r²SCAN gives LiPdTl4 (I4/mcm) an average volume per atom of 23.5 Å³/atom.